According to r2SCAN+rVV10, the (110) surface plane of Be5LiNOF12 (Cm) (remark: may be polar) has a surface energy of 0.28 J/m2.

At the hybrid DFT (HSE06) level, Be2ZnTe3 (Cc) shows a complexity factor of the electrons in HSE06 of 3.8, an electron mass in HSE06, in the lightest direction of 0.28 mₑ, an electron mass in HSE06, in the heaviest direction of 1.18 mₑ, a least vertical distance from the electrons' band to the next, near its edge, in HSE06 of 0.27 eV, an assured complexity factor of the electrons in HSE06 of 3.3 and an assured density-of-states mass of the electrons in HSE06 of 0.88 mₑ.